Computed values

- Ti3RhPt2 (P4/mmm): PET-OMAD-S (machine-learned potential) C44 73.80 GPa, VRH Poisson's ratio 0.347, longitudinal sound speed in the polycrystalline material 4.822 km s⁻¹, transverse sound velocity v_t of the polycrystalline aggregate 2.331 km s⁻¹, Debye temperature from elastic wave velocities 317.7 K
- Sc₄Pt₂AgZn (R-3m, No. 166), neutral Sc antisite on the Pt site (ScPt), cell size N_atoms = 32: r2SCAN+SOC density of states within about 0.4 eV of the Fermi energy 0.702 states/eV per atom
- La₂CuSi₂ (C2/m, No. 12), Sb replacing Si (SbSi) (3-fold site), 1 out of 12: WC density of states within about 0.4 eV of the Fermi energy 0.641 states/eV per atom
- IrPtGe2 (P21/m), (001) surface, 18.6 Å film: HSE06 density of states within about 0.2 eV of the Fermi energy 0.232 states/eV per atom
- Sn₃SbBi₃ (P-1, No. 2): optB88-vdW density of states within about 0.4 eV of the Fermi energy 0.535 states/eV per atom
- Rh₂Ni₂AsP (P4mm, No. 99), neutral Rh antisite on the As site (RhAs), pure-element reservoirs, 24-atom supercell: PBEsol formation enthalpy 3.8 eV
- Ta3NbC2N2 (P-6m2): PBEsol+DMFT calculated bandgap 0.0 eV
- half-Heusler ZrIrAs(110), 12.9 Å thick film: r2SCAN+SOC (remark: doubtful: it includes the strain energy of another functional's geometry) surface energy per unit area 1.8 J m⁻²